DFT results

TaCo$_{2}$Sr$_{3}$O$_{9}$ (C2)
functional: r2SCAN+U
bulk over shear modulus: 1.91
longitudinal sound speed: 6.16 km/s
transverse sound speed: 3.42 km/s
mean sound speed: 3.81 km/s
Debye temperature: 494 K
minimum lattice thermal conductivity: 1.4 W/(m K)

3R-zirconium(II) chloride
functional: r2SCAN+rVV10
bulk over shear modulus: 1.58
longitudinal sound speed: 4.20 km/s
transverse sound speed: 2.46 km/s
mean sound speed: 2.73 km/s
Debye temperature: 292 K
minimum lattice thermal conductivity: 0.66 W/(m K)

Cu$_{13}$Mg$_{3}$ (P4mm)
functional: DFT-r2SCAN
remark: metallic, and in good metals electrons carry most of the heat
bulk over shear modulus: 2.37
longitudinal sound speed: 5.05 km/s
transverse sound speed: 2.63 km/s
mean sound speed: 2.94 km/s
Debye temperature: 377 K
minimum lattice thermal conductivity: 1.1 W/(m K)

KFeCl$_{4}$ (potassium tetrachloridoferrate(III)) (Pnna)
functional: r2SCAN+U+rVV10
bulk over shear modulus: 2.23
longitudinal sound speed: 3.13 km/s
transverse sound speed: 1.66 km/s
mean sound speed: 1.86 km/s
Debye temperature: 182 K
minimum lattice thermal conductivity: 0.39 W/(m K)